Computed values

Q: What does HSE06 give for substitutional nickel on the copper site (site 2 of 2) in gamma′-Cu₃Al (site fraction 1/24)?
A: The energy of substitution is -0.35 eV.

Task: estimate the rVV10 result for Si substituting for Se in tetradymite-type Bi2Te2Se [R-3m] (1 in 7).
Answer: energy of substitution 2.85 eV

Q: What does r2SCAN+SOC give for substitutional sulfur on the arsenic site in rhombohedral BaCu₄As₂ [R3̄m, No. 166] (site fraction 1/8) (remark: doubtful: it includes the strain energy of another functional's geometry)?
A: The energy of substitution is -0.29 eV.

Task: estimate the r2SCAN+rVV10 result for substitutional iridium on the strontium site (9-fold site) in Ruddlesden–Popper Sr₃Ti₂O₇ (site fraction 1/12).
Answer: energy of substitution 8.72 eV

Q: What does PBEsol give for substitutional yttrium on the calcium site in monoclinic CaCuF₅ [C2/c, No. 15] (site fraction 1/4) (remark: not the ground state; doubtful: two programs disagree under PBEsol)?
A: The energy of substitution is -4.02 eV.

Task: estimate the PBEsol result for substitutional magnesium on the zinc site in tetragonal TaNi₉Zn₂ [P4/mmm, No. 123] (site fraction 1/8).
Answer: energy of substitution 0.29 eV

Q: What does PET-OMAD-S (machine-learned potential) give for substitutional lead on the silver site in orthorhombic AgCu₂PS₄ [Pmn2₁, No. 31] (site fraction 1/4)?
A: The energy of substitution is 0.27 eV.

Q: What does vdW-DF3-opt1 give for substitutional arsenic on the boron site in chalcopyrite CuBS₂ (site fraction 1/10)?
A: The energy of substitution is 2.70 eV.

Q: What does optB88-vdW give for substitutional antimony on the tin site in tetragonal Au₂Cu₂Sn [P4/mbm, No. 127] (site fraction 1/6) (remark: doubtful: it includes the strain energy of another functional's geometry)?
A: The energy of substitution is 0.33 eV.

Task: estimate the LDA result for substitutional potassium on the sodium site in trigonal NaHf₂N₃ [P3̄m1, No. 164] (site fraction 1/4) (remark: doubtful: it includes the strain energy of another functional's geometry).
Answer: energy of substitution 0.60 eV

Q: What does PBEsol give for substitutional lithium on the silver site in tetragonal La₅Ag₂Sb [I4/mcm, No. 140] (site fraction 1/8)?
A: The energy of substitution is 0.79 eV.

Q: What does MS2 give for Y substituting for Sc (site 1 of 2) in Sc3InO6 [R-3] (1 in 12) (remark: doubtful: it includes the strain energy of another functional's geometry)?
A: The energy of substitution is 0.30 eV.

Task: estimate the HSE06 result for substitutional lead on the indium site (site 2 of 2) in rhombohedral In₄GaAlN₆ [R3, No. 146] (site fraction 1/8) (remark: doubtful: it includes the strain energy of another functional's geometry).
Answer: energy of substitution 2.22 eV

Task: estimate the HSE06 result for substitutional platinum on the cobalt site in tetragonal CoSn₂ [I4/mcm, No. 140] (site fraction 1/8).
Answer: energy of substitution -1.64 eV

Q: What does rMS-RPBEl give for substitutional tellurium on the arsenic site in hexagonal ordered BaAgAs₀.₅Sb₀.₅ [P6̄m2, No. 187] (site fraction 1/4)?
A: The energy of substitution is -0.22 eV.

Q: What does PBEsol give for substitutional tantalum on the tungsten site in trigonal HfW₂O₈ [P3̄m1, No. 164] (site fraction 1/6)?
A: The energy of substitution is 0.83 eV.

Q: What does r²SCAN give for substitutional indium on the boron site in tetragonal Mg₃BN₃ [P4/mmm, No. 123] (site fraction 1/8)?
A: The energy of substitution is 5.29 eV.

Task: estimate the r2SCAN+SOC result for substitutional silicon on the gallium site in tetragonal ordered Sc₃In₀.₅Ga₀.₅ [P4/mmm, No. 123] (site fraction 1/4).
Answer: energy of substitution -0.15 eV

Q: What does LDA give for substitutional lithium on the palladium site in rhombohedral Mg₄Pd₃ [R3̄, No. 148] (site fraction 1/12) (remark: doubtful: it includes the strain energy of another functional's geometry)?
A: The energy of substitution is 1.08 eV.

Task: estimate the PET-OMAD-S (machine-learned potential) result for substitutional phosphorus on the tellurium site (site 2 of 3) in monoclinic ordered Sb₂Se₁.₅Te₁.₅ [Cm, No. 8] (site fraction 1/9) (remark: doubtful: it includes the strain energy of another functional's geometry).
Answer: energy of substitution 0.70 eV

Q: What does MS0 give for substitutional platinum on the gold site in orthorhombic YAuAl [Pnma, No. 62] (site fraction 1/8) (remark: doubtful: it includes the strain energy of another functional's geometry)?
A: The energy of substitution is -0.78 eV.

Q: What does MACE-MPA-0 (machine-learned potential) give for substitutional indium on the mercury site in orthorhombic Cu₂HgSiSe₂Te₂ [Fmm2, No. 42] (site fraction 1/4)?
A: The energy of substitution is -0.16 eV.

Task: estimate the optB88-vdW result for substitutional nitrogen on the sulfur site (site 6 of 6) in trigonal NbSnS₃Se [P3m1, No. 156] (site fraction 1/18) (remark: doubtful: it includes the strain energy of another functional's geometry).
Answer: energy of substitution 0.98 eV

Task: estimate the PET-OMat-S (machine-learned potential) result for substitutional niobium on the vanadium site in cubic V₂WFe [Fm3̄m, No. 225] (site fraction 1/16).
Answer: energy of substitution 0.54 eV